DFT results

At the PBEsol level, molybdenum as a solute on the (111) face of Rh in Fm-3m (unreconstructed, with the B step (close-packed, with a triangular microfacet), on the vicinal (332) surface with terraces 12.3 Å wide, one Mo per 8.0 Å of step, with Mo as an adatom on the terrace, in an fcc hollow) shows a local magnetic moment on Mo of 0.0 Bohr magnetons.